Simulation summary

MN15 gives Br4I2KRbTe (space group Cm, #8) (remark: doubtful: it includes the strain energy of another functional's geometry) an energy of mixing from K2TeBr4I2 and Rb2TeBr4I2 in the C2/m structure of 1.434 meV/atom.